Compound & Method & Remark & Energy barrier for the surface reaction from the adsorbed initial state [eV] \\
\hline
surface reaction Ir(CH2CH)(C2H4)_ads → Ir(CH2CH)_ads + C2H4_ads over Ir(100) & r2SCAN+rVV10//rev-vdW-DF2 & the same calculation in rev-vdW-DF2 missed its lab check; the saddle is mainly another motion than the bond's breaking & 0.63 \\